DFT results

Compound & Space group & System & expt. & Method & Remark & Result \\
\hline
Sr4SbPBr2 & I-4m2 & at 2 GPa & - & r2SCAN meta-GGA & - & static ε$_{r}$ 12.0 \\
tetragonal BaNi$_{2}$P$_{4}$ & - & - & - & DFT (PBEsol) & - & E$_{f}$ -0.75 eV atom⁻¹ \\
SrPbFeTaO$_{6}$ & F$\bar{4}$3m & - & - & PET-OMat-S (machine-learned potential) & not the ground state & polycrystalline longitudinal elastic wave velocity v$_{l}$ 5.890 km/s; shear sound speed (polycrystalline) 3.178 km/s; elastic Debye temperature θ$_{D}$ 453.9 K \\
SbAsO$_{4}$ & I4$_{1}$/a & - & - & DFT-LDA & without LO-TO splitting & highest Γ-point phonon frequency 726 1/cm \\
Al$_{4}$Te$_{3}$SeAt$_{4}$ & P1 & at a pressure of 0.5 GPa & - & rVV10 & - & lowest q = 0 optical phonon frequency ν$_{opt}$ (minus sign if imaginary) 24.42 1/cm \\
Ba2CaPbTe4 & P2/m & - & - & optPBE-vdW & - & volume per atom 39.2 Å3/atom \\
BaMgS$_{2}$O$_{8}$ & R$\bar{3}$ & biaxial ε$_{∥}$ = -1.2%, (10$\bar{1}$0) plane & - & DFT (PBEsol) & - & calculated bandgap 6.19 eV \\
CdPO$_{2}$Cl & P2$_{1}$/m & - & - & OFR2 & - & volume per atom 16.1 Å3/atom \\
NbCoNiSi2 & I-4m2 & - & - & r2SCAN+SOC & - & DOS within ~0.2 eV of E$_{F}$ 0.429 states/eV per atom; largest on-site spin moment 0.729 μB; max. abs. orbital moment on a single atom 0.030 μB \\
Sr2NiCu & R3m & - & - & HSE06 hybrid DFT & - & calculated bandgap 0.00 eV \\
CaMg$_{2}$PAs & P3m1 & - & - & rSCAN & doubtful: it includes the strain energy of another functional's geometry & E$_{f}$ -1.14 eV atom⁻¹ \\
CCoTS & I$\bar{4}$2m & - & a = 5.402 Å (tetragonal), density = 4.577 g/cm³ (tetragonal, calculated from lattice parameters, X-ray) & r2SCAN meta-GGA & not the ground state & cell length a 5.382 Å; unit-cell edge length c 10.71 Å; crystal density 4.634 g/cm3; mean nearest-neighbor separation 2.309 Å \\
TiRhCu$_{2}$ & P4/mmm & - & - & SG4 & without LO-TO splitting & highest Γ-point phonon frequency 263 1/cm \\
Cd$_{3}$Ag$_{3}$Al$_{2}$ & P$\bar{6}$2m & - & - & DFT (PBEsol) & - & DOS within ~0.2 eV of E$_{F}$ 0.282 states/eV per atom \\
CGeSi & C2/m & - & - & HSE06 hybrid DFT & doubtful: it includes the strain energy of another functional's geometry & E$_{f}$ 0.40 eV atom⁻¹ \\
BaBSe3 & P1 & - & - & r2SCAN meta-GGA & - & lowest q = 0 optical phonon frequency ν$_{opt}$ (minus sign if imaginary) 37.80 1/cm; mean clamped-ion dielectric constant 5.008; directionally averaged long-wavelength refractive index 2.238 \\
Hg4SSe2Te & C2/m & - & - & r2SCAN+SOC & - & E$_{f}$ -0.11 eV atom⁻¹ \\
Au$_{3}$Sn$_{2}$In & P$\bar{6}$m2 & - & - & DFT (PBEsol) & - & crystal density 11.85 g/cm3; mean nearest-neighbor separation 2.884 Å; cell length a 3.338 Å; unit-cell edge length c 13.69 Å; mean distance between the tin site and the 12 closest atoms 3.221 Å \\
Zr$_{3}$Te$_{2}$Se & R32 & - & - & HSE06 hybrid DFT & - & calculated bandgap 0.00 eV \\
AlSbO$_{3}$ & R3m & - & - & MACE-MPA-0 (machine-learned potential) & - & volume per atom 12.1 Å3/atom \\
Sn$_{3}$Ge$_{3}$Se$_{2}$Te$_{4}$ & Cm & - & - & HSE06 hybrid DFT & doubtful: the cell's symmetry or starting geometry may have kept it from a lower structure & calculated bandgap 0.55 eV \\
In$_{3}$AlPAs$_{3}$ & Pmm2 & at a pressure of 2 GPa & - & DFT (PBEsol) & without LO-TO splitting & highest Γ-point phonon frequency 397 1/cm \\
Ga$_{2}$TaNbO$_{8}$ & P2 & - & - & HSEsol+SOC & - & elastic Debye temperature θ$_{D}$ 553.4 K \\
HfRh$_{2}$Ga & I4/mmm & - & - & LAK & - & E$_{f}$ -0.97 eV atom⁻¹ \\